We ran r²SCAN+rVV10 on one Y atom on a free-standing graphene membrane with a H-terminated nanopore made by removing one six-membered ring, with 6 rim atoms bearing one H each (TS for passing through the sheet) and found that its deformation energy of the sheet is 2.93 eV.
When single Pd atom on freestanding monolayer 1H-MoS2 with a top-and-bottom S pair both substituted by O (TS for passing through the sheet) is calculated with r²SCAN+rVV10, the deformation energy of the sheet is 6.84 eV.
When single Ti atom on freestanding pristine monolayer WS2 in the 1H phase (TS for passing through the sheet) is calculated with r²SCAN+rVV10, the deformation energy of the sheet is 8.15 eV.
When one Sb atom on a perfect InSe monolayer without a substrate (TS for passing through the sheet) is calculated with r²SCAN+rVV10, the deformation energy of the sheet is 2.87 eV.
When one Ti atom on a free-standing GaS monolayer missing one S atom from its upper face (TS for passing through the sheet) is calculated with r²SCAN+rVV10, the deformation energy of the sheet is 2.81 eV.
We ran r²SCAN+rVV10 on one Al atom on free-standing pristine monolayer 1H-WSe2, at 2% biaxial tension (at the transition state for passing through) (remark: the saddle is unconfirmed) and found that its deformation energy of the sheet is 3.69 eV.
We ran r²SCAN+rVV10 on one Fe atom on free-standing monolayer h-BN with an isolated B vacancy, rim-substituted by 3 O atoms (TS for passing through the sheet) and found that its deformation energy of the sheet is 2.78 eV.
When one Sb atom on free-standing monolayer 1H-MoTe2 with O in place of one Te of the upper face (at the transition state for passing through) is calculated with r²SCAN+rVV10, the deformation energy of the sheet is 4.78 eV.